Relaxed structures from a DFT study of Sc on Ta's site at the 1/2⟨111⟩ edge dislocation in Ta (Im-3m)

They can include metastable forms and reference structures, such as a clean host or a free molecule. Learned potentials proposed many of the starting structures, and made any amorphous part.

The defect in the dipole's cell (ScTa413), relaxed in PBEsol with the first 230 atoms held:
414
Lattice="32.7401 0 0 0.522 27.8847 -2.6796 0 0 8.0389" pbc="T T T"
Ta 11.855 17.828 -1.352
Ta 14.636 17.769 -1.359
Ta 6.124 22.392 -1.351
Ta 14.77 22.425 -1.352
Ta 9.01 22.459 -1.354
Ta 11.891 22.471 -1.352
Ta 20.839 26.683 -1.354
Ta 3.021 26.77 -1.357
Ta 6.016 26.922 -1.368
Ta 8.977 27.024 -1.365
Ta 6.289 17.736 -1.341
Ta 9.064 17.816 -1.35
Ta 17.841 26.846 -1.341
Ta 11.919 27.045 -1.347
Ta 14.866 26.98 -1.337
Ta 6.184 5.792 -0.051
Ta 9.29 5.956 -0.074
Ta 5.526 10.532 -0.064
Ta 8.22 10.731 -0.057
Ta 27.271 0.84 -0.009
Ta 24.329 0.877 -0.025
Ta 30.217 0.892 0.003
Ta 0.45 1.016 0.001
Ta 21.366 0.99 -0.026
Ta 18.372 1.148 -0.014
Ta 3.452 1.175 -0.011
Ta 6.456 1.334 -0.024
Ta 15.372 1.312 -0.002
Ta 9.433 1.44 -0.022
Ta 12.394 1.43 0
Ta 24.4 5.441 -0.013
Ta 27.278 5.415 -0.011
Ta 30.16 5.448 -0.01
Ta 0.31 5.53 -0.017
Ta 21.514 5.519 -0.007
Ta 3.221 5.647 -0.031
Ta 18.609 5.633 0.006
Ta 15.654 5.775 0.022
Ta 16.301 10.52 0.037
Ta 13.612 10.721 0.035
Ta 10.917 10.816 -0.008
Ta 8.166 15.443 -0.017
Ta 13.68 15.44 -0.005
Ta 10.923 15.487 -0.01
Ta 8.097 20.133 -0.005
Ta 13.757 20.134 -0.019
Ta 10.927 20.164 -0.012
Ta 5.075 24.625 -0.025
Ta 16.786 24.638 0.001
Ta 8.014 24.724 -0.022
Ta 13.852 24.733 -0.004
Ta 10.933 24.766 -0.014
Ta 12.561 5.95 0.053
Ta 7.46 8.271 1.176
Ta 10.058 8.4 1.231
Ta 26.304 3.124 1.326
Ta 29.222 3.143 1.336
Ta 23.382 3.18 1.318
Ta 32.152 3.226 1.341
Ta 20.44 3.291 1.316
Ta 2.375 3.358 1.334
Ta 17.459 3.445 1.331
Ta 5.379 3.523 1.317
Ta 14.437 3.62 1.349
Ta 8.407 3.675 1.308
Ta 11.422 3.705 1.332
Ta 2.052 7.918 1.29
Ta 4.8 8.064 1.252
Ta 7.261 13.045 1.297
Ta 10 13.134 1.318
Ta 15.557 17.735 1.316
Ta 7.211 17.77 1.335
Ta 9.994 17.827 1.328
Ta 12.784 17.816 1.326
Ta 7.087 22.419 1.327
Ta 15.732 22.398 1.326
Ta 9.971 22.469 1.326
Ta 12.85 22.462 1.329
Ta 1.018 26.662 1.331
Ta 4.022 26.824 1.318
Ta 18.84 26.792 1.334
Ta 15.854 26.941 1.343
Ta 7.006 26.964 1.311
Ta 9.959 27.041 1.319
Ta 12.899 27.032 1.338
Ta 17.931 8 1.388
Ta 15.235 8.176 1.435
Ta 15.479 12.982 1.357
Ta 12.756 13.113 1.352
Ta 12.629 8.385 1.503
Ta 4.202 5.692 2.644
Ta 7.202 5.856 2.614
Ta 10.363 5.958 2.646
Ta 6.424 10.602 2.617
Ta 9.121 10.777 2.63
Ta 28.251 0.848 2.677
Ta 22.357 0.944 2.652
Ta 25.311 0.855 2.658
Ta 31.204 0.927 2.684
Ta 1.449 1.067 2.677
Ta 19.371 1.094 2.661
Ta 4.454 1.229 2.664
Ta 16.371 1.258 2.674
Ta 7.45 1.376 2.654
Ta 13.385 1.398 2.68
Ta 10.42 1.453 2.664
Ta 25.359 5.426 2.667
Ta 28.238 5.42 2.67
Ta 22.477 5.488 2.669
Ta 31.122 5.47 2.668
Ta 1.277 5.566 2.659
Ta 19.581 5.592 2.681
Ta 16.645 5.724 2.694
Ta 13.601 5.907 2.734
Ta 17.199 10.456 2.713
Ta 14.51 10.66 2.716
Ta 11.815 10.803 2.696
Ta 6.336 15.366 2.664
Ta 14.595 15.405 2.675
Ta 9.084 15.467 2.664
Ta 11.843 15.481 2.672
Ta 6.216 20.083 2.682
Ta 9.04 20.15 2.671
Ta 14.699 20.112 2.657
Ta 11.871 20.161 2.666
Ta 17.771 24.595 2.679
Ta 6.058 24.664 2.655
Ta 8.988 24.746 2.66
Ta 14.828 24.707 2.678
Ta 11.906 24.763 2.67
Ta 8.321 8.349 3.827
Ta 5.696 8.124 3.917
Ta 27.276 3.122 4.009
Ta 21.424 3.248 3.995
Ta 24.357 3.154 4
Ta 30.196 3.165 4.017
Ta 0.395 3.265 4.02
Ta 3.371 3.411 4.008
Ta 18.457 3.39 4.005
Ta 6.389 3.582 3.99
Ta 15.448 3.561 4.022
Ta 9.412 3.696 3.997
Ta 12.428 3.689 4.02
Ta 2.975 7.963 3.957
Ta 10.906 8.393 4.021
Ta 5.456 12.93 3.983
Ta 16.379 12.921 4.033
Ta 8.17 13.087 3.979
Ta 10.92 13.139 4.009
Ta 13.668 13.081 4.038
Ta 8.136 17.797 4.011
Ta 10.925 17.831 4.008
Ta 13.711 17.797 4.004
Ta 5.159 22.36 4.012
Ta 8.049 22.442 4.005
Ta 13.809 22.446 4.009
Ta 16.695 22.367 4.003
Ta 10.931 22.473 4.006
Ta 2.019 26.716 4.007
Ta 19.839 26.737 4.01
Ta 5.021 26.875 3.994
Ta 16.845 26.896 4.022
Ta 7.993 26.998 3.992
Ta 10.939 27.048 4.005
Ta 13.882 27.01 4.021
Ta 18.849 7.953 4.055
Ta 16.126 8.109 4.093
Ta 13.497 8.335 4.184
Ta 26.291 0.843 5.343
Ta 23.344 0.906 5.332
Ta 20.37 1.039 5.337
Ta 17.372 1.202 5.349
Ta 5.456 1.284 5.339
Ta 8.444 1.413 5.335
Ta 26.318 5.417 5.347
Ta 29.198 5.43 5.35
Ta 23.439 5.462 5.347
Ta 32.085 5.498 5.346
Ta 2.246 5.605 5.333
Ta 5.189 5.74 5.317
Ta 8.249 5.922 5.276
Ta 4.627 10.466 5.299
Ta 7.32 10.672 5.3
Ta 10.018 10.806 5.327
Ta 7.25 15.409 5.342
Ta 10.004 15.482 5.346
Ta 12.814 20.15 5.343
Ta 15.638 20.085 5.333
Ta 9.983 20.16 5.349
Ta 4.088 24.581 5.337
Ta 7.038 24.697 5.336
Ta 9.961 24.76 5.342
Ta 29.233 0.866 5.36
Ta 32.195 0.968 5.363
Ta 2.45 1.121 5.352
Ta 11.407 1.449 5.353
Ta 14.378 1.357 5.36
Ta 20.549 5.554 5.356
Ta 17.63 5.677 5.368
Ta 14.644 5.837 5.394
Ta 11.507 5.959 5.377
Ta 15.404 10.589 5.397
Ta 12.712 10.77 5.39
Ta 15.508 15.362 5.352
Ta 12.762 15.465 5.354
Ta 7.156 20.11 5.358
Ta 15.805 24.675 5.359
Ta 12.879 24.753 5.352
Ta 9.189 8.391 6.52
Ta 3.892 8.011 6.624
Ta 6.586 8.191 6.572
Ta 25.331 3.135 6.682
Ta 28.249 3.129 6.692
Ta 22.405 3.211 6.675
Ta 31.172 3.193 6.699
Ta 1.382 3.31 6.697
Ta 19.451 3.338 6.679
Ta 4.373 3.466 6.682
Ta 16.456 3.501 6.696
Ta 7.401 3.637 6.664
Ta 10.419 3.708 6.684
Ta 13.432 3.663 6.708
Ta 19.771 7.909 6.722
Ta 6.357 12.991 6.659
Ta 14.575 13.037 6.719
Ta 9.083 13.117 6.666
Ta 11.839 13.132 6.7
Ta 17.023 8.051 6.76
Ta 14.357 8.252 6.83
Ta 11.758 8.401 6.805
Ta 25.5 17.119 -1.435
Ta 22.801 17.292 -1.408
Ta 20.105 17.489 -1.394
Ta 17.39 17.65 -1.375
Ta 26.726 21.943 -1.378
Ta 23.567 22.048 -1.405
Ta 20.578 22.209 -1.375
Ta 17.659 22.332 -1.361
Ta 26.803 26.441 -1.357
Ta 23.832 26.529 -1.364
Ta 28.203 17.077 -1.277
Ta 30.888 17.222 -1.289
Ta 0.838 17.425 -1.293
Ta 3.547 17.6 -1.321
Ta 29.962 21.971 -1.271
Ta 33.019 22.151 -1.319
Ta 3.224 22.285 -1.336
Ta 29.769 26.479 -1.339
Ta 32.756 26.608 -1.343
Ta 24.709 19.548 -0.206
Ta 22.081 19.778 -0.106
Ta 19.358 19.932 -0.062
Ta 24.495 10.089 -0.009
Ta 27.282 10.05 -0.013
Ta 30.071 10.091 -0.015
Ta 21.73 10.191 0.002
Ta 32.836 10.195 -0.027
Ta 2.826 10.345 -0.048
Ta 18.998 10.337 0.021
Ta 27.287 14.734 -0.013
Ta 24.541 14.807 -0.049
Ta 30.032 14.805 0.025
Ta 21.824 14.961 -0.042
Ta 32.751 14.959 0.018
Ta 2.711 15.146 0.003
Ta 19.126 15.145 -0.027
Ta 5.426 15.316 -0.012
Ta 16.416 15.312 -0.011
Ta 27.296 19.503 -0.017
Ta 2.492 19.927 0.04
Ta 5.279 20.051 0.007
Ta 16.574 20.053 -0.03
Ta 25.782 24.203 -0.021
Ta 28.802 24.198 -0.002
Ta 22.763 24.325 -0.028
Ta 31.825 24.311 0.007
Ta 2.101 24.48 -0.012
Ta 19.753 24.496 -0.01
Ta 32.508 19.771 0.086
Ta 29.88 19.541 0.185
Ta 26.374 17.077 1.249
Ta 26.336 7.724 1.33
Ta 29.169 7.738 1.323
Ta 23.508 7.774 1.338
Ta 31.994 7.805 1.314
Ta 26.366 12.402 1.324
Ta 29.129 12.403 1.329
Ta 23.609 12.479 1.317
Ta 31.874 12.525 1.334
Ta 20.884 12.626 1.329
Ta 1.854 12.684 1.321
Ta 18.178 12.797 1.344
Ta 4.557 12.867 1.309
Ta 23.692 17.226 1.266
Ta 21.005 17.428 1.273
Ta 18.299 17.601 1.299
Ta 24.616 21.979 1.252
Ta 21.567 22.161 1.299
Ta 4.193 22.324 1.338
Ta 18.627 22.294 1.313
Ta 27.791 26.439 1.332
Ta 24.825 26.49 1.315
Ta 30.763 26.515 1.341
Ta 21.839 26.627 1.322
Ta 20.699 7.869 1.352
Ta 29.076 17.117 1.408
Ta 31.781 17.288 1.386
Ta 1.74 17.487 1.373
Ta 4.456 17.649 1.352
Ta 27.842 21.945 1.352
Ta 31.013 22.037 1.387
Ta 1.27 22.199 1.354
Ta 25.579 19.505 2.474
Ta 22.972 19.711 2.548
Ta 1.012 10.24 2.647
Ta 3.728 10.404 2.624
Ta 25.453 14.776 2.644
Ta 22.728 14.901 2.63
Ta 20.025 15.084 2.646
Ta 20.275 19.888 2.601
Ta 17.507 20.016 2.642
Ta 23.772 24.267 2.646
Ta 25.421 10.065 2.668
Ta 28.212 10.053 2.67
Ta 30.998 10.119 2.662
Ta 22.648 10.151 2.678
Ta 19.904 10.284 2.693
Ta 28.22 14.701 2.657
Ta 30.944 14.847 2.708
Ta 0.911 15.019 2.69
Ta 3.613 15.206 2.679
Ta 17.321 15.26 2.665
Ta 0.669 19.833 2.747
Ta 3.416 19.971 2.706
Ta 26.787 24.191 2.666
Ta 29.808 24.221 2.688
Ta 20.752 24.441 2.663
Ta 32.835 24.37 2.68
Ta 3.097 24.533 2.662
Ta 28.156 19.533 2.781
Ta 30.751 19.618 2.831
Ta 24.544 17.167 3.933
Ta 25.64 21.944 3.943
Ta 27.28 7.719 4.007
Ta 0.189 7.84 3.989
Ta 21.633 7.833 4.025
Ta 24.449 7.751 4.015
Ta 30.112 7.754 4.001
Ta 24.525 12.443 3.996
Ta 27.283 12.384 4.006
Ta 30.042 12.444 4.017
Ta 21.788 12.571 4.003
Ta 32.782 12.573 4.01
Ta 2.755 12.744 3.996
Ta 19.079 12.739 4.019
Sc 27.29 17.05 4.004
Ta 21.896 17.364 3.955
Ta 2.638 17.546 4.049
Ta 19.207 17.548 3.969
Ta 5.37 17.695 4.024
Ta 16.475 17.695 3.991
Ta 22.555 22.111 3.97
Ta 32.03 22.101 4.049
Ta 2.25 22.244 4.029
Ta 19.601 22.253 3.988
Ta 25.815 26.458 3.996
Ta 28.778 26.451 4.019
Ta 22.838 26.575 3.998
Ta 31.757 26.558 4.019
Ta 30.035 17.164 4.083
Ta 32.687 17.361 4.063
Ta 28.94 21.941 4.072
Ta 26.433 19.53 5.226
Ta 23.838 19.626 5.191
Ta 26.352 10.052 5.345
Ta 29.145 10.067 5.347
Ta 31.919 10.155 5.337
Ta 1.921 10.291 5.319
Ta 23.63 14.848 5.308
Ta 20.924 15.019 5.324
Ta 18.225 15.204 5.337
Ta 21.18 19.839 5.271
Ta 18.434 19.976 5.311
Ta 24.777 24.229 5.328
Ta 27.796 24.189 5.35
Ta 21.754 24.385 5.337
Ta 23.568 10.115 5.353
Ta 20.813 10.234 5.367
Ta 18.097 10.394 5.388
Ta 26.353 14.703 5.357
Ta 29.12 14.774 5.37
Ta 31.846 14.9 5.385
Ta 1.81 15.084 5.368
Ta 4.518 15.263 5.352
Ta 1.573 19.883 5.416
Ta 4.345 20.013 5.374
Ta 30.814 24.256 5.372
Ta 1.099 24.425 5.355
Ta 18.76 24.547 5.355
Ta 29.008 19.505 5.539
Ta 31.616 19.703 5.473
Ta 25.392 7.736 6.692
Ta 28.225 7.725 6.685
Ta 22.567 7.8 6.701
Ta 31.053 7.778 6.677
Ta 1.124 7.876 6.661
Ta 25.437 12.403 6.683
Ta 28.2 12.402 6.688
Ta 22.693 12.524 6.68
Ta 30.958 12.48 6.697
Ta 0.947 12.629 6.684
Ta 19.978 12.68 6.693
Ta 3.657 12.804 6.672
Ta 17.278 12.858 6.707

The defect in the dipole's cell (ScTa413), relaxed in PBEsol with the first 232 atoms held:
414
Lattice="32.7401 0 0 0.522 27.8847 -2.6796 0 0 8.0389" pbc="T T T"
Ta 25.494 17.116 -1.394
Ta 26.711 21.93 -1.378
Ta 26.803 26.438 -1.357
Ta 23.833 26.528 -1.364
Ta 3.021 26.77 -1.357
Ta 28.187 17.083 -1.33
Ta 30.885 17.22 -1.304
Ta 0.838 17.426 -1.303
Ta 29.965 21.97 -1.281
Ta 33.022 22.151 -1.322
Ta 29.767 26.477 -1.339
Ta 32.755 26.607 -1.344
Ta 24.707 19.549 -0.19
Ta 6.184 5.792 -0.051
Ta 9.29 5.956 -0.074
Ta 5.526 10.532 -0.064
Ta 27.271 0.84 -0.009
Ta 24.329 0.877 -0.025
Ta 30.217 0.892 0.003
Ta 0.45 1.016 0.001
Ta 21.366 0.99 -0.026
Ta 3.452 1.175 -0.011
Ta 24.4 5.441 -0.013
Ta 27.278 5.415 -0.011
Ta 30.16 5.448 -0.01
Ta 0.31 5.53 -0.017
Ta 21.514 5.519 -0.007
Ta 3.221 5.647 -0.031
Ta 18.609 5.633 0.006
Ta 15.654 5.775 0.022
Ta 24.496 10.09 -0.008
Ta 27.282 10.057 -0.012
Ta 30.071 10.093 -0.016
Ta 21.73 10.191 0.004
Ta 32.836 10.195 -0.029
Ta 2.827 10.346 -0.049
Ta 18.999 10.337 0.022
Ta 27.287 14.749 -0.013
Ta 24.538 14.805 -0.042
Ta 30.036 14.803 0.017
Ta 32.749 14.962 0.012
Ta 27.296 19.495 -0.019
Ta 25.784 24.198 -0.024
Ta 28.8 24.193 -0.001
Ta 31.823 24.31 0.005
Ta 2.1 24.481 -0.013
Ta 12.561 5.95 0.053
Ta 32.509 19.768 0.077
Ta 29.882 19.544 0.167
Ta 7.46 8.271 1.176
Ta 10.058 8.4 1.231
Ta 26.304 3.124 1.326
Ta 29.222 3.143 1.336
Ta 23.382 3.18 1.318
Ta 32.152 3.226 1.341
Ta 20.44 3.291 1.316
Ta 2.375 3.358 1.334
Ta 17.459 3.445 1.331
Ta 5.379 3.523 1.317
Ta 14.437 3.62 1.349
Ta 8.407 3.675 1.308
Ta 11.422 3.705 1.332
Ta 26.337 7.727 1.329
Ta 29.168 7.74 1.324
Ta 23.509 7.775 1.338
Ta 31.992 7.807 1.313
Ta 2.052 7.918 1.29
Ta 4.8 8.064 1.252
Ta 26.363 12.407 1.323
Ta 29.122 12.422 1.332
Ta 23.611 12.481 1.321
Ta 31.87 12.525 1.331
Ta 1.853 12.686 1.319
Ta 26.391 17.084 1.301
Ta 24.613 21.978 1.26
Ta 27.791 26.436 1.332
Ta 24.826 26.488 1.315
Ta 30.761 26.514 1.341
Ta 1.018 26.662 1.331
Ta 20.7 7.869 1.353
Ta 17.931 8 1.388
Ta 15.235 8.176 1.435
Ta 29.084 17.113 1.366
Ta 31.781 17.29 1.379
Ta 1.737 17.488 1.371
Ta 27.856 21.93 1.352
Ta 31.011 22.037 1.38
Ta 1.268 22.199 1.351
Ta 12.629 8.385 1.503
Ta 25.575 19.501 2.494
Ta 4.202 5.692 2.644
Ta 7.202 5.856 2.614
Ta 10.363 5.958 2.646
Ta 1.011 10.242 2.645
Ta 3.728 10.404 2.624
Ta 6.424 10.602 2.617
Ta 25.45 14.774 2.645
Ta 23.775 24.265 2.647
Ta 28.251 0.848 2.677
Ta 22.357 0.944 2.652
Ta 25.311 0.855 2.658
Ta 31.204 0.927 2.684
Ta 1.449 1.067 2.677
Ta 4.454 1.229 2.664
Ta 25.359 5.426 2.667
Ta 28.238 5.42 2.67
Ta 22.477 5.488 2.669
Ta 31.122 5.47 2.668
Ta 1.277 5.566 2.659
Ta 19.581 5.592 2.681
Ta 16.645 5.724 2.694
Ta 13.601 5.907 2.734
Ta 25.423 10.071 2.669
Ta 28.213 10.061 2.667
Ta 30.996 10.12 2.661
Ta 22.649 10.151 2.679
Ta 19.905 10.285 2.695
Ta 28.207 14.755 2.678
Ta 30.944 14.846 2.698
Ta 0.909 15.026 2.688
Ta 0.666 19.828 2.743
Ta 26.79 24.183 2.664
Ta 29.805 24.215 2.688
Ta 32.833 24.369 2.678
Ta 28.145 19.488 2.77
Ta 30.743 19.623 2.818
Ta 8.321 8.349 3.827
Ta 5.696 8.124 3.917
Ta 25.653 21.937 3.944
Ta 27.276 3.122 4.009
Ta 21.424 3.248 3.995
Ta 24.357 3.154 4
Ta 30.196 3.165 4.017
Ta 0.395 3.265 4.02
Ta 3.371 3.411 4.008
Ta 18.457 3.39 4.005
Ta 6.389 3.582 3.99
Ta 15.448 3.561 4.022
Ta 9.412 3.696 3.997
Ta 12.428 3.689 4.02
Ta 27.281 7.724 4.008
Ta 0.189 7.84 3.988
Ta 21.633 7.833 4.026
Ta 24.45 7.754 4.015
Ta 30.111 7.757 4.001
Ta 2.975 7.963 3.957
Ta 10.906 8.393 4.021
Ta 24.526 12.447 4
Ta 27.283 12.402 4.006
Ta 30.04 12.447 4.013
Ta 21.789 12.573 4.006
Ta 32.78 12.575 4.008
Ta 2.755 12.745 3.994
Ta 27.288 17.072 4.005
Ta 24.593 17.164 3.961
Ta 32.027 22.1 4.046
Ta 28.777 26.449 4.018
Ta 25.816 26.456 3.996
Ta 22.84 26.574 3.997
Ta 31.755 26.557 4.019
Ta 2.019 26.716 4.007
Ta 18.849 7.953 4.055
Ta 16.126 8.109 4.093
Ta 29.986 17.161 4.052
Ta 32.679 17.36 4.059
Ta 28.924 21.933 4.071
Ta 13.497 8.335 4.184
Ta 26.445 19.487 5.234
Ta 26.291 0.843 5.343
Ta 23.344 0.906 5.332
Ta 20.37 1.039 5.337
Ta 26.318 5.417 5.347
Ta 29.198 5.43 5.35
Ta 23.439 5.462 5.347
Ta 32.085 5.498 5.346
Ta 2.246 5.605 5.333
Ta 5.189 5.74 5.317
Ta 8.249 5.922 5.276
Ta 26.352 10.06 5.348
Ta 29.143 10.073 5.346
Ta 31.918 10.155 5.336
Ta 1.921 10.292 5.318
Ta 4.627 10.466 5.299
Ta 23.631 14.848 5.316
Ta 26.367 14.756 5.335
Ta 24.78 24.224 5.327
Ta 29.233 0.866 5.36
Ta 32.195 0.968 5.363
Ta 2.45 1.121 5.352
Ta 20.549 5.554 5.356
Ta 17.63 5.677 5.368
Ta 14.644 5.837 5.394
Ta 11.507 5.959 5.377
Ta 23.571 10.117 5.355
Ta 20.815 10.236 5.369
Ta 29.124 14.773 5.369
Ta 31.848 14.901 5.376
Ta 1.809 15.088 5.364
Ta 27.793 24.181 5.35
Ta 30.811 24.254 5.37
Ta 1.099 24.425 5.352
Ta 29.014 19.499 5.517
Ta 31.619 19.701 5.46
Ta 9.189 8.391 6.52
Ta 3.892 8.011 6.624
Ta 6.586 8.191 6.572
Ta 25.331 3.135 6.682
Ta 28.249 3.129 6.692
Ta 22.405 3.211 6.675
Ta 31.172 3.193 6.699
Ta 1.382 3.31 6.697
Ta 19.451 3.338 6.679
Ta 4.373 3.466 6.682
Ta 16.456 3.501 6.696
Ta 7.401 3.637 6.664
Ta 10.419 3.708 6.684
Ta 13.432 3.663 6.708
Ta 25.393 7.737 6.691
Ta 28.225 7.728 6.686
Ta 22.569 7.802 6.701
Ta 31.052 7.78 6.677
Ta 1.123 7.877 6.66
Ta 19.771 7.909 6.722
Ta 25.444 12.422 6.681
Ta 28.203 12.407 6.689
Ta 22.698 12.524 6.682
Ta 30.956 12.482 6.692
Ta 0.948 12.629 6.683
Ta 3.656 12.804 6.67
Ta 17.023 8.051 6.76
Ta 14.357 8.252 6.83
Ta 11.758 8.401 6.805
Ta 22.802 17.294 -1.401
Ta 20.109 17.488 -1.391
Ta 17.39 17.648 -1.369
Ta 14.635 17.771 -1.362
Ta 23.571 22.047 -1.399
Ta 20.581 22.209 -1.371
Ta 17.663 22.332 -1.358
Ta 14.769 22.427 -1.353
Ta 9.001 22.464 -1.352
Ta 20.84 26.683 -1.353
Ta 6.013 26.924 -1.368
Ta 8.975 27.026 -1.365
Ta 3.543 17.599 -1.324
Ta 6.285 17.731 -1.34
Ta 9.059 17.81 -1.348
Ta 11.839 17.775 -1.327
Ta 3.222 22.286 -1.338
Ta 6.119 22.396 -1.349
Ta 11.872 22.528 -1.322
Ta 17.843 26.845 -1.342
Ta 14.869 26.985 -1.336
Ta 11.92 27.053 -1.35
Ta 8.218 10.729 -0.056
Ta 22.081 19.774 -0.098
Ta 19.36 19.93 -0.053
Ta 18.373 1.148 -0.014
Ta 6.456 1.334 -0.024
Ta 15.373 1.314 -0.002
Ta 9.432 1.442 -0.022
Ta 12.394 1.435 0
Ta 16.302 10.52 0.037
Ta 13.612 10.718 0.034
Ta 10.916 10.815 -0.007
Ta 21.827 14.963 -0.037
Ta 2.709 15.146 0.001
Ta 19.127 15.146 -0.026
Ta 5.422 15.314 -0.012
Ta 16.419 15.307 -0.008
Ta 8.16 15.443 -0.016
Ta 13.678 15.437 -0.007
Ta 10.918 15.47 -0.005
Ta 2.489 19.928 0.038
Ta 5.275 20.05 0.007
Ta 8.091 20.131 -0.005
Ta 13.774 20.132 0.041
Ta 16.582 20.053 -0.03
Ta 10.925 20.163 -0.031
Ta 22.764 24.323 -0.026
Ta 19.757 24.495 -0.01
Ta 5.072 24.627 -0.024
Ta 16.793 24.642 0.002
Ta 8.008 24.725 -0.02
Ta 13.852 24.734 -0.007
Ta 10.925 24.781 -0.009
Ta 20.884 12.625 1.33
Ta 18.18 12.797 1.345
Ta 4.555 12.865 1.307
Ta 7.26 13.045 1.298
Ta 9.999 13.133 1.319
Ta 23.697 17.223 1.28
Ta 21.009 17.428 1.283
Ta 4.452 17.648 1.35
Ta 18.305 17.597 1.302
Ta 15.557 17.733 1.317
Ta 7.206 17.767 1.334
Ta 9.994 17.825 1.33
Ta 12.785 17.806 1.327
Ta 21.568 22.161 1.302
Ta 4.189 22.325 1.336
Ta 18.634 22.295 1.315
Ta 7.081 22.42 1.327
Ta 15.734 22.4 1.327
Ta 9.969 22.47 1.326
Ta 12.85 22.468 1.329
Ta 21.842 26.627 1.321
Ta 4.021 26.825 1.319
Ta 18.842 26.793 1.334
Ta 15.854 26.942 1.342
Ta 7.005 26.965 1.313
Ta 9.958 27.041 1.321
Ta 12.899 27.034 1.339
Ta 15.479 12.981 1.357
Ta 12.756 13.109 1.35
Ta 9.12 10.777 2.631
Ta 22.728 14.902 2.639
Ta 20.03 15.084 2.65
Ta 22.971 19.708 2.56
Ta 20.278 19.885 2.607
Ta 17.512 20.016 2.643
Ta 11.851 20.16 2.606
Ta 19.373 1.095 2.661
Ta 16.373 1.26 2.674
Ta 7.449 1.378 2.654
Ta 13.385 1.401 2.68
Ta 10.419 1.454 2.665
Ta 17.201 10.454 2.713
Ta 14.51 10.659 2.715
Ta 11.814 10.8 2.696
Ta 3.612 15.205 2.676
Ta 17.327 15.259 2.666
Ta 6.336 15.366 2.666
Ta 14.6 15.387 2.67
Ta 9.081 15.463 2.663
Ta 11.844 15.478 2.676
Ta 3.413 19.972 2.705
Ta 6.213 20.082 2.676
Ta 9.03 20.149 2.671
Ta 14.701 20.11 2.677
Ta 20.756 24.441 2.665
Ta 3.096 24.533 2.662
Ta 17.777 24.596 2.678
Ta 6.057 24.664 2.656
Ta 8.982 24.75 2.659
Ta 14.836 24.722 2.673
Ta 11.906 24.764 2.673
Ta 19.08 12.737 4.021
Ta 5.455 12.93 3.983
Ta 16.381 12.921 4.033
Ta 8.169 13.087 3.981
Ta 10.918 13.134 4.009
Ta 13.667 13.074 4.039
Ta 21.906 17.364 3.96
Ta 2.637 17.545 4.044
Ta 19.21 17.543 3.973
Ta 5.369 17.693 4.023
Ta 13.727 17.743 3.98
Ta 16.481 17.69 3.991
Ta 8.137 17.795 4.008
Ta 10.926 17.833 4.013
Ta 22.56 22.11 3.974
Ta 2.247 22.244 4.026
Ta 19.605 22.256 3.989
Ta 5.158 22.362 4.01
Ta 8.048 22.442 4.003
Ta 16.705 22.372 4.001
Ta 10.933 22.474 4.01
Ta 13.833 22.504 3.982
Ta 19.842 26.739 4.01
Ta 5.02 26.876 3.995
Ta 16.849 26.898 4.023
Ta 7.992 26.998 3.994
Ta 13.881 27.018 4.025
Ta 10.937 27.053 4.005
Ta 23.848 19.631 5.202
Ta 17.374 1.204 5.349
Ta 5.455 1.284 5.339
Ta 8.442 1.415 5.334
Ta 7.32 10.672 5.3
Ta 10.018 10.805 5.327
Ta 20.927 15.026 5.327
Ta 18.227 15.201 5.34
Ta 7.248 15.407 5.342
Ta 10.003 15.479 5.347
Ta 21.186 19.833 5.275
Ta 18.449 19.975 5.314
Ta 15.699 20.087 5.335
Ta 9.919 20.165 5.347
Sc 12.812 20.155 5.342
Ta 21.758 24.384 5.34
Ta 4.086 24.582 5.337
Ta 7.034 24.699 5.336
Ta 9.958 24.762 5.342
Ta 14.379 1.358 5.359
Ta 11.407 1.452 5.354
Ta 18.097 10.394 5.388
Ta 15.405 10.587 5.397
Ta 12.712 10.766 5.389
Ta 4.516 15.261 5.351
Ta 15.508 15.358 5.352
Ta 12.762 15.45 5.355
Ta 1.573 19.88 5.41
Ta 4.342 20.013 5.373
Ta 7.14 20.109 5.356
Ta 18.765 24.549 5.355
Ta 15.809 24.678 5.36
Ta 12.879 24.762 5.353
Ta 19.981 12.681 6.695
Ta 17.28 12.857 6.708
Ta 6.355 12.989 6.659
Ta 14.576 13.032 6.718
Ta 9.08 13.116 6.667
Ta 11.839 13.124 6.698
